We ran ωB97M-V//ωB97X-D3(BJ) on the gas-phase dissociation SiCl3(OCH2CF3)⁺ → SiCl2(OCH2CF3) + Cl⁺ (remark: not checked against measurements) and found that its dissociation energy (T = 0 K) is 6.88 eV. When a β-Ga2O3(-201) slab in vacuum (6 cation layers, bulk space group C2/m) (Miller indices referred to a 12.2 × 3.0 × 5.8 Å cell, 2×1 surface cell, 2 H2O adsorbed per 45 Å² cell on each surface) is calculated with one-shot HSE06 on r²SCAN+rVV10 orbitals and geometries (remark: this method missed its lab check; sensitive to the arrangement of H; the k-mesh can miss a band edge), the bulk-referenced ionization potential (average of the two surfaces) is 8.84 eV. We ran r²SCAN on an O atom (bonded to 4 In at 2.05 to 2.28 Å) in amorphous 1:2:1 indium-gallium-zinc oxide (sample 3, generated by quenching, no defect introduced) (remark: such values missed their lab check; a learned potential made the glass) and found that its nuclear quadrupole coupling constant C_Q of ¹⁷O is 1.96 MHz and its electric-field-gradient (EFG) asymmetry η is 0.36. We ran one-shot HSE06 on r²SCAN+rVV10 orbitals and geometries on a free-standing (100) film of 8 cation layers cut from tetragonal (P42/nmc) Hf0.5Zr0.5O2 (indexed on a 3.6 × 3.6 × 5.2 Å cell, Hf and Zr in alternate planes, at -3% biaxial strain, bare) (remark: not checked against measurements; the film left that phase as it relaxed, and what it became depends on the search) and found that its (E_slab − N·E_bulk)/(2A), with E_bulk at the same strain as the slab is 1.229 J/m^2 and its energy relative to the unstrained bulk monoclinic (P21/c) phase is 481.3 meV per cation. When the reaction Rh(EtCp)* → Rh(cyclo[C(CHCH3)CHCHCHCH])* + H* on Rh(211) is calculated with optB88-vdW//rev-vdW-DF2 (remark: this method puts whole depositions too far uphill), the reaction energy for separately adsorbed reactants and products is -0.27 eV. We ran r²SCAN with HSE06 band edges on a Ga-on-Sr substitution in cubic O3SrTi (space group Pm-3m, No. 221) (remark: this method missed its lab check) and found that its highest stable defect charge state is 1 e and its lowest thermodynamically stable charge state is -1 e. We ran r²SCAN-D4//ωB97X-D3(BJ) on the gas-phase oxidative addition Rh(CH2CHCH2)(CO)2 + SiH2Cl2 → RhH(CH2CHCH2)(SiHCl2)(CO)2 (remark: the same calculation in ωB97M-V missed its lab check on transition metals' reaction enthalpies; a species has a lower, rearranged form) and found that its enthalpy change from reactants to products at 298 K is -42.2 kJ mol⁻¹. When the reaction Ru(tmm)(CO)3 → Ru(tmm)(CO)2* + CO* (Ru(tmm)(CO)3 = tricarbonyl(trimethylenemethane)ruthenium) at a full inhibitor layer of butanethiol (bound by BuSH → C4H9S* + ½ H2; 5.4 per nm²) on bare platinum(111) (10 Pa gas pressure, 1.67 nm² cell) is calculated with transition-state theory on r²SCAN+rVV10 (remark: not checked against measurements; from a constrained structure, not a true saddle; the final products' energy is unknown; with estimated vibrations), the log10(net TOF / s⁻¹) at 150 °C, without competing reactions is -41.8, the log10(net TOF / s⁻¹) at 250 °C, without competing reactions is -34.2 and the log10(net TOF / s⁻¹) at 350 °C, without competing reactions is -29.0. We ran scalar-relativistic r²SCAN on an isolated system of one neutral scandium atom and one neutral molybdenum atom (lowest unrestricted SCF solution located) and found that its twice the total spin projection (2S_z) at 0.6 Å is 1, its twice the total spin projection (2S_z) at 0.7 Å is 1, its twice the total spin projection (2S_z) at 0.8 Å is 1, its twice the total spin projection (2S_z) at 0.9 Å is 1, its twice the total spin projection (2S_z) at 1 Å is 1 and its twice the total spin projection (2S_z) at 1.1 Å is 1. We ran harmonic transition-state theory on RPBE//rev-vdW-DF2 on the fragmentation of adsorbed CHNH into CH and NH adspecies on Si-terminated NbSi2(10-12) (remark: the surface itself rearranges) and found that its base-10 logarithm of the per-site reverse rate constant in s⁻¹ at 300 °C and unit coverages is -2.3. We ran HSE on an Al atom (bonded to 3 O at 1.81 to 1.85 Å and 1 As at 2.43 Å; 1.1 Å into the amorphous Al2O3 from the interface) in a stack of Al2O3/In0.5Ga0.5As(001) stack (As-terminated substrate) (remark: one small model of the interface; the alloy is an ordered stand-in) and found that its ground-state intrinsic atomic orbital charge q_IAO of Al is 1.09 e. We ran r²SCAN on H trapped at a vacancy of Al in Ni3Al (space group Pm-3m) (H next to 5 Ni, one Ni atom moved from its own site to a site of Al) (remark: not checked against measurements; run without spin, though r2SCAN would give the crystal moments; run without spin, though it lies lower with spin) and found that its vacancy trapping energy of interstitial hydrogen neglecting zero-point energy (positive when trapping is favorable) is 0.16 eV and its ZPE-corrected binding energy of interstitial hydrogen to the vacancy (positive for attraction) is 0.17 eV. We ran scalar-relativistic r²SCAN on an isolated system of one neutral nitrogen atom and one neutral tantalum atom (most stable electronic state found) and found that its highest occupied molecular orbital (HOMO) energy at r = 1.1 Å is -3.97 eV, its highest occupied molecular orbital (HOMO) energy at r = 1.2 Å is -3.95 eV, its highest occupied molecular orbital (HOMO) energy at r = 1.3 Å is -4.78 eV, its highest occupied molecular orbital (HOMO) energy at r = 1.4 Å is -5.10 eV and its highest occupied molecular orbital (HOMO) energy at r = 1.5 Å is -5.38 eV. When a Ga atom (bonded to 4 O; 3.97 Å from the defect) at an O vacancy holding two H (charge 0; as two H on metals; the missing O was bonded to 2 In and 2 Zn; nearest metals Zn at 2.1 Å, In at 2.2 Å, Zn at 2.6 Å, In at 3.2 Å and Ga at 3.4 Å) in low-density amorphous InGaZnO4 (5.24 g/cm³) is calculated with HSE06 on r²SCAN geometries (remark: such values missed their lab check; a learned potential made the glass; includes a lasting rearrangement of the glass), the nuclear quadrupole coupling constant C_Q of ⁷¹Ga is 20.8 MHz. We ran PBE0-D3(BJ) on r²SCAN+rVV10 geometries on one H2O molecule in amorphous Si4O5N2 (at one cell's lowest site, centred 2.66 Å from the nearest atom of the undisturbed glass, closest contact H to O 2.11 Å) (remark: not checked against measurements; a learned potential made the glass; for the intact gas, which may also react with the glass) and found that its dissolution energy (referenced to the free gas, negative if favorable) is -0.59 eV. We ran scalar-relativistic PBE0 on an isolated system of one neutral germanium atom and one neutral silver atom (classical trajectories on the repulsive branch of the lowest potential curve found, at the stated c.m. energy) (remark: not checked against measurements) and found that its momentum transfer cross-section σmt at a collision energy of 100 eV is 4.41 Å², its momentum transfer cross-section σmt at a collision energy of 300 eV is 2.87 Å², its momentum transfer cross-section σmt at a collision energy of 1000 eV is 1.56 Å² and its momentum transfer cross-section σmt at a collision energy of 3000 eV is 0.826 Å². We ran transition-state theory on HSE06-D3(BJ)//r²SCAN+rVV10 on the reaction O-H* + WCl5 → O-WCl4* + HCl on amorphous Al2O3 with 7.2×10¹⁴ OH/cm² (10 Pa gas pressure, 1.11 nm² cell) (remark: r2SCAN+rVV10 missed its lab check on sticking probabilities; a lower path may exist; one patch of a glass that a learned potential made; the slab has a lower form; with estimated vibrations) and found that its log10 of the reverse rate constant in s⁻¹ at 250 °C is 4.9 and its log10 of the reactive sticking coefficient at 250 °C is 0.0. We ran r²SCAN + transition-state theory with r²SCAN vibrations on a single silicon adatom on the silicon-terminated (001) face of MnP-structured RhSi (ideal surface with the energetically preferred termination) (remark: this method missed its lab check on pure metals' adatoms; its lowest form is Si vacancy plus 2 × Si adatom; a lower form of the defect may exist; this ideal face wouldn't be stable in equilibrium) and found that its log10 of the defect diffusion coefficient along [010] in cm²/s at 300 °C is -10.2. We ran rev-vdW-DF2//r²SCAN+rVV10 on the etch step (*Si)2(*SiF)Si• + NF3(g) → (*Si)2(*SiF)SiF + NF2(g) (the dangling bond taking F from NF3) on silicon (100) surface in the 2×1 reconstruction with one fluorine atom at each end of every dimer (computational cell spanning 1.18 nm² in the surface plane) (remark: r2SCAN+rVV10 missed its lab check on barriers; semilocal DFT tends to lower or remove radicals' barriers) and found that its activation energy from the adsorbed state is 0.06 eV, its transition-state energy relative to the separated reactants is -0.13 eV, its backward barrier from the surface-bound products is 2.90 eV and its overall energy barrier (largest increase from any state to a subsequent one, including desorption) is 0.12 eV. We ran r²SCAN+rVV10//rev-vdW-DF2 on *CH3C(C)CH2 → *CH3C(C)CH + *H over Mo(110) (remark: not checked against measurements) and found that its reaction energy for separately adsorbed reactants and products is -0.63 eV. We ran LC-ωPBE-D3(BJ)/SMD//B3LYP-D4 on the aqueous oxidation of the Ge-H bond of Ge(GeH3)2(SiH3)-H (a cluster model of SiGe) by peracetic acid (3 further explicit waters, etchant at 1 mol/L, one-step oxidation) (remark: this method missed its lab check; the change with temperature is unreliable; B3LYP-D4 and ωB97M-V disagree, so the saddle may be misplaced; ωB97M-V's barriers for Ge and SiGe are far above those from measured etch rates) and found that its common logarithm of the transition-state theory (TST) rate per bond per second in 1 molar etchant at 80 °C is -9.1. When polar orthorhombic (Pca21) ZrO2 ((001) film at +1% biaxial strain, uniform polarization reversal with oxygen crossing the cation planes, through Pbcm) is calculated with GGA-PBEsol (remark: the same calculation in r2SCAN+rVV10 missed its lab check; real films switch at far lower fields), the forward-switching intrinsic Ec, from the steepest gradient of the energy–polarization path is 14.4 MV/cm and the intrinsic coercive field for backward switching, from the steepest slope of the energy path is 14.1 MV/cm. We ran transition-state theory on ωB97M-V//r²SCAN+rVV10 on phenol adsorbed on amorphous SiO2 with 4.1×10¹⁴ OH/cm² (cell footprint 1.45 nm²) (remark: not checked against measurements; one patch of a glass that a learned potential made; the reference surface relaxed to a lower form; the slab has a lower form) and found that its Arrhenius activation energy for molecular desorption (250 °C) is 1.06 eV, its log10 of the rate coefficient for molecular desorption in s⁻¹ at 150 °C is 5.5, its log10 of the rate coefficient for molecular desorption in s⁻¹ at 250 °C is 8.0, its log10 of the rate coefficient for molecular desorption in s⁻¹ at 350 °C is 9.6 and its log10 of the rate coefficient for molecular desorption in s⁻¹ at 450 °C is 10.7. When H2S adsorbed on H-terminated diamond(111) (one H per surface C) (1.14 intact molecules per nm²) is calculated with r²SCAN+rVV10, the E_def,surf is 0.00 eV, the deformation energy of the adsorbate is 0.00 eV, the interaction energy of the deformed adsorbate and surface is -0.15 eV, the non-local dispersion part of the adsorption energy is -0.11 eV, the change in zero-point vibrational energy on adsorption is 0.02 eV and the highest harmonic ν̃ of the adsorbate is 2698 1/cm. When NTa2 (space group P-3m1, No. 164) is calculated with RPBE, the a is 3.115 Å and the c-axis lattice parameter is 4.909 Å. In the lab, it shows a = 3.048, c = 4.918 Å (Mo2C type, pseudohexagonal). We ran r²SCAN on the 12 O atoms (those within 4 Å of the defect) at an O vacancy (charge +2; the missing O was bonded to 1 In and 2 Ga; nearest metals In at 2.2 Å, Ga at 2.2 Å, Ga at 2.3 Å, In at 3.4 Å and Zn at 3.4 Å) in amorphous 2:3:1 indium-gallium-zinc oxide (remark: not checked against measurements; a learned potential made the glass; without the cell's charged background, about 0.2 eV higher per unit of positive charge) and found that its mean O 1s binding energy shift in the initial-state approximation, relative to the same atoms without the defect is 0.34 eV. We ran ωB97M-V//ωB97X-D3(BJ) on the gas-phase dissociative ionization e⁻ + SnCl(NMe2) → SnCl + NMe2⁺ + 2 e⁻ (remark: not checked against measurements; a ground state's spin is unsure; the ion is taken intact, though it has a lower isomer) and found that its thermochemical onset at 0 K is 11.54 eV. When aqueous Si(OH)2-O in the ring Si(OH)2O(SiH2O) (initial state, bond at the dash not yet attacked) is calculated with B3LYP-D4/C-PCM, the Si(central)–O(leaving) bond length is 1.675 Å. When Cd2LaPd (space group Cmcm, No. 63) (DFT-r2SCAN optimised structure, a0 < c0 < b0) is calculated with r²SCAN with spin–orbit coupling, the G/A (ballistic) across (111) is 0.400 ×10¹⁵ S/m². We ran r²SCAN on holes self-trapped as a peroxide in the +2 charge state in amorphous gallium zinc oxide (Ga:Zn atomic ratio 5:1) (on atoms within a few Å of an O site at the top of the valence band, originally bonded to Ga at 1.86 Å, Zn at 1.96 Å, Zn at 1.97 Å, Ga at 2.14 Å) (remark: a learned potential made the glass; not checked against measurements, and a related check on crystals missed; a single hole may be bound too weakly; one site in one model; the holes would rather be in the valence band) and found that its effective correlation energy U_eff is 0.30 eV. When the gas-phase reaction S(NEt2)2 → SH(NEt2) + EtN=CHMe is calculated with PBE0-D3(BJ) (remark: not checked against measurements), the reaction enthalpy change, ΔH_rxn (298 K) is 44.7 kJ mol⁻¹ and the ΔS_rxn at 298 K and 1 bar is 189 J/(mol K). We ran rev-vdW-DF2//r²SCAN+rVV10 on the ligand transfer F* + BCl3 → Cl* + BFCl2, which hands Cl to a top Hf atom (originally bonded to 6 F) on amorphous-phase HfF4 (simulation cell with a 1.39 nm² cross-section parallel to the surface) (remark: r2SCAN+rVV10 missed its lab check on barriers; a lower path may exist; much of the barrier may be the way back from a partly reacted state; one site of one small amorphous model) and found that its transition-state energy relative to the separated reactants is -0.21 eV, its backward barrier from the adsorbed product state is 0.24 eV and its overall barrier including desorption (largest rise from any state to a later one) is 0.11 eV.